Rb2NiAuO4 (Amm2) by r2SCAN => compression modulus 35 GPa
LiCa3RuO6 (R-3c) by r2SCAN => compression modulus 114 GPa